Calculated properties

Formula & Theory & Remark & Thermochemical threshold energy at 0 K [eV] \\
\hline
gas-phase dissociative electron attachment e⁻ + SiCl3(NEtMe) → SiCl2(NEtMe) + Cl⁻ & r2SCAN-D4//ωB97X-D3(BJ) & not checked against measurements & 1.01 \\
gas-phase dissociative electron attachment e⁻ + ZnMe(OSiMe3) → ZnMe⁻ + OSiMe3 & r2SCAN-D4//ωB97X-D3(BJ) & not checked against measurements & 3.70 \\